Computed values

1. Y2Rh12Ge7 (P-6): r²SCAN ΔEf -0.75 eV/atom